Computed values

Formula & Symmetry & System & Theory & Result \\
\hline
Ta2NbPt & P4/mmm & - & r2SCAN-L & near-Fermi-level density of states (DOS, window half-width ≈ 0.2 eV) 0.922 states/eV per atom; mean magnitude of the group velocity on the Fermi surface 3.281 10⁵ m/s \\
LaAg5 & F-43m & - & HSE06 & near-Fermi-level density of states (DOS, window half-width ≈ 0.2 eV) 0.460 states/eV per atom \\
ScNi4Cu & F-43m & pressure: 6 GPa & HSE06 & near-Fermi-level density of states (DOS, window half-width ≈ 0.2 eV) 0.428 states/eV per atom \\
PdIn & R-3m & - & HSE06 & near-Fermi-level density of states (DOS, window half-width ≈ 0.2 eV) 0.332 states/eV per atom; mean magnitude of the group velocity on the Fermi surface 9.962 10⁵ m/s; total-energy difference E − E_P213 157.8 meV atom⁻¹ \\
Rh2Ni3 & Immm & -1.5% biaxial strain in the (100) plane & r2SCAN & near-Fermi-level density of states (DOS, window half-width ≈ 0.2 eV) 0.978 states/eV per atom; spin polarisation of the electronic states near the Fermi level -62.90 %; largest single-site spin moment (m_max) 0.952 μ_B; strain energy Es 7.612 meV atom⁻¹ \\
V2Au & C2/m & -0.8% uniaxial strain along [001] & HSE06 & near-Fermi-level density of states (DOS, window half-width ≈ 0.2 eV) 0.628 states/eV per atom; strain energy Es 0.289 meV atom⁻¹; uniaxial normal stress (compression negative) -0.970 GPa \\
Ni2Cu2Al & I4/mmm & -2% (001) biaxial strain & r2SCAN+rVV10 & near-Fermi-level density of states (DOS, window half-width ≈ 0.2 eV) 0.386 states/eV per atom; strain energy Es 1.823 meV atom⁻¹; half-trace of the in-plane stress tensor (compression negative) -0.744 GPa \\
NbNiSi & P-62m & - & r2SCAN & near-Fermi-level density of states (DOS, window half-width ≈ 0.2 eV) 0.749 states/eV per atom \\
ordered Sn0.9Si0.1 & R3m & biaxially strained by +3% in the (0001) plane, cell otherwise fixed & HSE06 & near-Fermi-level density of states (DOS, window half-width ≈ 0.2 eV) 0.045 states/eV per atom; strain energy Es 20.07 meV atom⁻¹; half-trace of the in-plane stress tensor (compression negative) 2.974 GPa \\
PtCu2Al2 & P3m1 & - & WC & near-Fermi-level density of states (DOS, window half-width ≈ 0.2 eV) 0.320 states/eV per atom \\
Nb2Pt3 & Immm & - & PBEsol & near-Fermi-level density of states (DOS, window half-width ≈ 0.2 eV) 0.573 states/eV per atom; polycrystalline shear modulus in the Voigt-Reuss-Hill approximation 115.4 GPa; VRH Young's modulus 301.5 GPa; ν_VRH 0.307; longitudinal sound speed in the polycrystalline material 5.046 km s⁻¹; speed of sound (shear waves, polycrystal) 2.664 km s⁻¹ \\
RhZn2Ga & P4/mmm & using the RhCu2Ga cell parameters & AM05 & near-Fermi-level density of states (DOS, window half-width ≈ 0.2 eV) 0.353 states/eV per atom; mean magnitude of the group velocity on the Fermi surface 8.148 10⁵ m/s \\
Ru3Al5 & P4mm & - & PBEsol & near-Fermi-level density of states (DOS, window half-width ≈ 0.2 eV) 0.586 states/eV per atom; polycrystalline shear modulus in the Voigt-Reuss-Hill approximation 80.35 GPa; VRH Young's modulus 201.2 GPa; C11 272.0 GPa; C12 55.06 GPa; C13 93.55 GPa \\
Ta2Ti3Mn & R-3m & - & r2SCAN+rVV10 & near-Fermi-level density of states (DOS, window half-width ≈ 0.2 eV) 0.821 states/eV per atom \\
Cd2Pb2BiAs3 & C2 & - & r2SCAN & near-Fermi-level density of states (DOS, window half-width ≈ 0.2 eV) 0.067 states/eV per atom \\
NbO & R-3m & on the lattice of VO & HSE06 & near-Fermi-level density of states (DOS, window half-width ≈ 0.2 eV) 0.302 states/eV per atom; mean magnitude of the group velocity on the Fermi surface 10.77 10⁵ m/s \\
ordered RhGa0.25Al0.75 & P4/mmm & - & SCAN & near-Fermi-level density of states (DOS, window half-width ≈ 0.2 eV) 0.282 states/eV per atom \\
Sr2ZrAlO6 & Fm-3m & using the Sr2TiAlO6 cell parameters & HISS & near-Fermi-level density of states (DOS, window half-width ≈ 0.2 eV) 0.348 states/eV per atom \\
MnP-type NiSi & - & +2% (100) biaxial strain & WC & near-Fermi-level density of states (DOS, window half-width ≈ 0.2 eV) 0.279 states/eV per atom \\
NiRu & Pm-3m & on the lattice of NiMn & HSE06 & near-Fermi-level density of states (DOS, window half-width ≈ 0.2 eV) 0.919 states/eV per atom; spin polarisation of the electronic states near the Fermi level -19.31 %; largest single-site spin moment (m_max) 0.775 μ_B \\
Cu3O & P6322 & - & HSE06 & near-Fermi-level density of states (DOS, window half-width ≈ 0.2 eV) 0.096 states/eV per atom \\
CaNbP & P4/nmm & using the CaZrP cell parameters & OFR2 & near-Fermi-level density of states (DOS, window half-width ≈ 0.2 eV) 0.901 states/eV per atom \\
AlB2-type TaB2 & P6/mmm & - & PBEsol & near-Fermi-level density of states (DOS, window half-width ≈ 0.2 eV) 0.336 states/eV per atom; mean magnitude of the group velocity on the Fermi surface 8.819 10⁵ m/s \\
VPdGeSi & Pmn21 & - & HISS & near-Fermi-level density of states (DOS, window half-width ≈ 0.2 eV) 0.303 states/eV per atom \\